Calculated properties

When Sc4SiN3 [#194] is calculated with G0W0 from r2SCAN, the excited-electron lifetime at 2 eV from one-shot GW is 6.3 fs, the electron IMFP at 2 eV (G0W0) is 1.9 nm, the electron IMFP at 5 eV (G0W0) is 0.4 nm, the hot-hole lifetime at 2 eV (G0W0) is 15.5 fs and the hole IMFP at 2 eV (G0W0) is 3.5 nm.
When the strontium silicide Sr2Si3 [#63] is calculated with r²SCAN, the rms Fermi velocity is 5.01 10⁵ m/s, the plasma frequency for light polarized along a is 2.13 eV, the plasma frequency along the b axis is 1.49 eV and the ħω_p,c is 5.19 eV.
We ran r²SCAN on the (210) surface of Nb-W compound Nb3W [#225] and found that its surface energy γ is 2.75 J/m^2.
We ran r²SCAN on the (102) surface of Co2Ge3O8 [#31] (remark: may be polar) and found that its surface energy γ is 1.23 J/m^2.